{"compound": "Rh3CaSi2", "space_group": "P6/mmm, No. 191", "method": "DFT (r2SCAN)", "ρλ along the worst axis [×10⁻¹⁶ Ω m²]": 32.0}
{"compound": "Al6Ga2Co", "space_group": "P-62m, No. 189", "method": "DFT (r2SCAN)", "DOS at E_F [per eV per atom]": 0.26}
{"compound": "AlCoV", "space_group": "Cmcm, No. 63", "method": "DFT (r2SCAN)", "bulk modulus B_0 [GPa]": 175}
{"compound": "BaPt2ZnGa", "space_group": "I-4m2", "method": "DFT (r2SCAN)", "Ba-site V_zz [×10²¹ V/m²]": 4.42, "Ba quadrupolar asymmetry parameter η_Q": 0.00, "magnitude of C_Q(Ba) [MHz]": 25.2, "highest Ba NQR frequency [MHz]": 12.6, "Zn-site V_zz [×10²¹ V/m²]": 2.09, "Zn quadrupolar asymmetry parameter η_Q": 0.00}
{"compound": "Sn2Rh5La", "space_group": "Immm, No. 71", "method": "DFT (r2SCAN)", "ρλ along the worst axis [×10⁻¹⁶ Ω m²]": 21.9}
{"compound": "Zr6MgO12", "space_group": "R-3, No. 148", "method": "DFT (r2SCAN)", "formation enthalpy [eV per atom]": -3.5}
{"compound": "In2BiS4", "space_group": "Imma, No. 74", "method": "r2SCAN+rVV10", "shear modulus G [GPa]": 9.7, "elastic modulus (E) [GPa]": 27.7, "Poisson's ratio": 0.42, "density [g/cm^3]": 5.25, "B [GPa]": 60.6, "A_U": 0.51}
{"compound": "Au4AgLa5", "space_group": "P4/mmm, No. 123", "method": "DFT (r2SCAN)", "interband part of Im ε(ω) at a photon energy of 0.5 eV": 32, "interband part of Im ε(ω) at a photon energy of 0.75 eV": 27, "interband part of Im ε(ω) at a photon energy of 1 eV": 23, "interband part of Im ε(ω) at a photon energy of 1.25 eV": 19, "interband part of Im ε(ω) at a photon energy of 1.5 eV": 14, "interband part of Im ε(ω) at a photon energy of 2 eV": 18}
{"compound": "PtPd2Ge", "space_group": "P4/mmm, No. 123", "method": "DFT (r2SCAN)", "DOS at E_F [per eV per atom]": 0.25}
{"compound": "Hf2LaLiN4", "space_group": "Cmcm, No. 63", "method": "DFT (r2SCAN)", "atomisation energy per atom including spin-orbit effects [eV per atom]": 6.32}
{"compound": "ordered Rb0.5K2.5OCl", "space_group": "Amm2, No. 38", "method": "r2SCAN+rVV10", "electron m* (∥ b) [m_e]": 0.42, "electron effective mass m_e* along the c direction [m_e]": 0.43, "electron mass parallel to the a-axis [m_e]": 0.46}
{"compound": "CuMn2Hf3", "space_group": "P4/mmm, No. 123", "method": "DFT (r2SCAN)", "mean atomic volume [Å³ per atom]": 18}
{"compound": "VTiN", "space_group": "P21/c, No. 14", "method": "DFT (r2SCAN)", "per-atom electron population of the occupied Ti(3d) states": 2.8, "centroid of the occupied Ti 3d PDOS (E_F = 0) [eV]": -2.07, "per-atom electron population of the occupied V(3d) states": 3.7, "centroid of the occupied V 3d PDOS (E_F = 0) [eV]": -2.05, "per-atom electron population of the occupied N(2p) states": 4.1, "centroid of the occupied N 2p PDOS (E_F = 0) [eV]": -5.61}
{"compound": "Co4VTi5", "space_group": "P4/mmm, No. 123", "method": "DFT (r2SCAN)", "interband part of Im ε(ω) at a photon energy of 3 eV": 27, "interband part of Im ε(ω) at a photon energy of 5 eV": 8.7}
{"compound": "In3Pd4Mn", "space_group": "P4/mmm, No. 123", "method": "DFT (r2SCAN)", "per-atom electron population of the occupied In(5p) states": 2.2, "centroid of the occupied In 5p PDOS (E_F = 0) [eV]": -3.72}
{"compound": "NaBa2PuO6", "space_group": "Fm-3m", "method": "DFT (r2SCAN)", "theoretical bandgap [eV]": 2.2}